HfNb₂P [Cmcm], Hf-site Ti, site fraction 1/6 by AM05 (remark: doubtful: it includes the strain energy of another functional's geometry) -> substitution energy 0.4 eV
Ag₂GeS₄Sb [Pmn2₁] by DFT (r2SCAN) -> formation energy -0.2 eV/atom
Co₄Hf₃Zr [R3̄m], neutral Hf vacancy (site 1 of 2), supercell size: 32 atoms, reference: pure elements by DFT-PBEsol -> formation energy 2.3 eV
AlGa₂N₃ [P4̄m2], neutral Ga vacancy (site 3 of 3), 48-atom simulation cell by WC -> net spin moment of the cell 3 μB, largest spin moment on one atom 0.240 μB
Ga2STe2 [Imm2], neutral S-on-Te antisite, 35-atom cell, from the pure elements by DFT-PBEsol -> formation energy -0.6 eV
GeSi₁₃ [Imm2], neutral Si vacancy (site 6 of 7), 70-atom simulation cell by DFT (r2SCAN) -> mean outward shift of the defect site's first shell of neighbours -0.573 Å, largest shift of a host atom 2.099 Å
Mg6S5Se [C2/m] by hybrid DFT (HSE06) -> lattice constant a 6.419 Å, lattice constant b 11.12 Å, lattice constant c 6.417 Å, density 2.962 g/cm³, mean distance to the nearest neighbour 2.582 Å, β of the conventional cell 109.5 °
AgF₃K [Pnma] by HISS -> calculated band gap 0.0 eV
C₂GaHf₃ [P6₃/mmc] by HSEsol -> density of states within about 0.4 eV of the Fermi level 0.189 states/eV per atom
SiTe₄Tl₂Zn(100) slab [I4̄2m], t_film = 12.5 Å by vdW-DF2 -> electron affinity 4.9 eV
V6MoAl [Pm-3], In substituting for Al, 1 in 4 by DFT-PBEsol -> density of states within about 0.4 eV of the Fermi level 1.050 states/eV per atom
CGa₄N₃Zr₈ [P3̄m1], neutral Ga vacancy (site 2 of 2), 48-atom simulation cell by DFT (r2SCAN) -> density of states within about 0.4 eV of the Fermi level 0.374 states/eV per atom